Crystal & Space group & Case & Method & Remark & Result \\
\hline
AgGaP2Se4S2 & C2, No. 5 & - & DFT-LDA & - & formation energy referenced to the C2 phases of AgGaP2S6 and AgGaP2Se6 3.070 meV per atom \\
Rb2LiBi & Cmcm, No. 63 & +2% biaxial strain in the (001) plane & r2SCAN+SOC & - & strain energy 2.297 meV per atom; average in-plane stress (tensile positive) 0.427 GPa \\
KScO2 & P63/mmc, No. 194 & - & WC & - & computed band gap E_g 3.73 eV \\
Sn3GeSi6 & R3m, No. 160 & +3.38% shear strain between [0001] and [11-20] & r2SCAN meta-GGA & without LO-TO splitting & top zone-centre optical mode 464 cm⁻¹ \\